DFT results

PET-OMat-S (machine-learned potential) predicts that In2ScAlN4 in Cm (+1% uniaxial strain along [100]) has an average volume per atom of 14.3 Å³ per atom.